Calculated properties

Task: estimate the PBE0-D3(BJ)//ωB97X-D3(BJ) result for the gas-phase dissociation ZnMe(OCH2CF3) → Zn(OCH2CF3) + CH3 (remark: not checked against measurements).
Answer: bond cleavage energy at 0 K 3.13 eV

Q: What does r²SCAN ΔSCF on r²SCAN+rVV10 geometries give for a Hf atom (in Cl3H2HfO3Ti; bonded to 3 O, and to 2 O of the surface) of the adsorbed product of the step Hf-O-H* + TiCl4 → Hf-O-TiCl3* + HCl (earlier: HfCl4 binds at O-H and loses Cl as HCl, then H2O replaces the grafted group's Cl with OH, releasing HCl (three times)) on (101) face of alpha-cristobalite SiO2 carrying 4.9 hydroxyls per square nanometre as single silanols (surface coverage 0.61 nm⁻²) (remark: not checked against measurements; the product may have lower forms; less sure for a transition metal in a compound)?
A: The Hf 4f7/2 binding energy shift relative to Hf bonded to 4 Cl in gas-phase HfCl4 is -1.10 eV, the initial-state Hf 4f7/2 chemical shift referenced to Hf bonded to 4 Cl atoms in the free HfCl4 molecule is -0.70 eV and the electronic relaxation part of the hafnium 4f7/2 XPS shift, referenced to Hf attached to 4 Cl in HfCl4 vapour is -0.40 eV.

Task: estimate the r²SCAN+rVV10//rev-vdW-DF2 result for the reaction ZnCl2* → ZnCl* + Cl* on Ni(111) (remark: the same calculation in rev-vdW-DF2 missed its lab check).
Answer: intrinsic activation energy of the surface step, from the adsorbed reactant 0.03 eV and Ea,app (from the gas-phase reactant) -2.04 eV

Task: estimate the r²SCAN with spin–orbit coupling + Boltzmann transport with a constant relaxation time result for SrPdIn4 [Cmcm] (r2SCAN structure, axes a < c < b) (remark: the same calculation in r2SCAN missed its lab check on Hall coefficients for a constant mean free path; a component's sign depends on the scattering that is assumed).
Answer: 295 K ordinary Hall coeff. (low field, B along a, − for electrons, + for holes) -0.453 ×10⁻¹⁰ m³/C, ordinary low-field Hall coefficient RH for B ∥ b at 295 K (negative for electrons) 0.095 ×10⁻¹⁰ m³/C, ordinary part of the weak-field Hall coefficient at 295 K for H//c (RH < 0 if electron-like) 1.76 ×10⁻¹⁰ m³/C and orientation-averaged normal Hall coefficient at 295 K (low field, negative for n-type conduction) 0.469 ×10⁻¹⁰ m³/C

Task: estimate the HSE06 on r²SCAN+rVV10 geometries result for a free-standing (110) film of 4 cation layers cut from monoclinic (P21/c) HfO2 (bare) (remark: not checked against measurements; the k-mesh can miss a band edge).
Answer: electron affinity from the bulk CBM, averaged over both surfaces 1.26 eV

Q: What does HSE06 hybrid DFT give for a vacancy of C next to a vacancy of Si in 4H-SiC [P63mc] (4H polytype, charge -3, spin 1/2, on the hexagonal site of C and the quasi-cubic site of Si, about Cs symmetry, nucleus: Si with 4 C at 1.87 to 1.89 Å, 3.03 Å from the atom with the most spin)?
A: The integrated spin magnetization in the atom's Voronoi volume is 0.018 electrons, the site-projected net spin of s character (PAW sphere) is 0.003 electrons, the site-projected net spin of p character (PAW sphere) is 0.004 electrons and the d contribution to the site's PAW-sphere spin magnetisation is 0.004 electrons.

Q: What does DFT (PBEsol) give for antisite disorder in TiSi2 [Fddd] (long-range order parameter 0.51, where 1 is ordered and 0 random) (remark: the lattice partly rebuilt itself on relaxing; a cell changed shape, which a film might not allow; not fully relaxed)?
A: The root-mean-square displacement of atoms from their ideal lattice positions is 0.55 Å and the largest principal strain against the perfect crystal at equal volume (in any cell, uncertain by up to 2 points) is 5.2 %.

Q: What does LAK with a full core hole on r²SCAN geometries give for an O atom (neighbours Zn at 1.95 Å (which has 4 O), Zn at 1.96 Å (4 O), Zn at 2.05 Å (4 O), In at 2.23 Å (6 O); 2.9 Å from the defect) at an O vacancy (charge +2; the missing O was bonded to 2 In and 2 Zn; nearest metals In at 2.0 Å, Zn at 2.3 Å, Zn at 2.3 Å, In at 3.0 Å and Zn at 3.4 Å) in a-In–Ga–Zn–O with cation ratio In:Ga:Zn = 3:1:1 (1 eV smearing, energy calibration from the experimental ZnO peak position) (remark: not checked against measurements; a learned potential made the glass; includes a lasting rearrangement of the glass)?
A: The oxygen K-edge photoabsorption cross section at peak 1 of 4 is 1.34 Mb, the X-ray absorption cross-section σ at the 2nd of 4 O K-edge peaks is 0.74 Mb, the absolute height of the 3rd of 4 oxygen K-edge absorption peaks is 0.40 Mb and the O K-edge absorption cross section at the 4th of 4 peaks is 0.48 Mb.

Task: estimate the ωB97M-V/SMD//B3LYP-D4 with 12 explicit outer waters result for [Zn(H2PO2)(H2O)5]+ in aqueous media (octahedral, singlet, ligand bound by 1 O; ligand, in any protonation state: hypophosphite).
Answer: net intrinsic atomic orbital charge of the outer-sphere water molecules 0.14 e

Task: estimate the RPBE result for copper impurity at the CSL Σ3 (112)[1-10] symmetric tilt boundary in face-centred cubic aluminum (one solute per 0.78 nm² of boundary area) (remark: the same calculation in r2SCAN missed its lab check).
Answer: segregation energy at the preferred site with respect to the substitutional position in bulk Al (negative = exothermic) -0.20 eV

Q: What does r²SCAN+rVV10 give for a zero-bias MIM junction of FE Hf0.5Zr0.5O2(001) (Pca2_1) with Mo(110) on both sides (8 cation planes thick, ordered alloy, bcc Mo strained to fit the film, abrupt single-domain model, polarization counted from cubic fluorite, with Y in place of all the outermost cations and 1/2 O removed for each outermost cation at its top interface, polarized toward the top interface, at the interface that the polarization points away from) (remark: not checked against measurements)?
A: The distance between the film's outermost cation plane and the first electrode plane is 2.77 Å, the out-of-plane buckling of the electrode's atomic layer adjacent to the film is 0.28 Å, the net Bader charge on the half of the electrode adjacent to the interface is 2.97 e/nm², the mean O Bader charge (outermost O sites of the film) is -1.25 e and the maximum protrusion of film oxygen beyond the film's outermost cations is 1.45 Å.

Task: estimate the LDA on r²SCAN+rVV10 geometries result for the (10-10)-plane 180° domain wall of wz-Zn0.917Cd0.083O (IDB* zigzag wall, one random alloy configuration, 216-site supercell) (remark: not checked against measurements).
Answer: domain wall formation energy per unit area 169 mJ/m² and average Peierls-type barrier for one-step motion of a flat domain wall 264 mJ/m²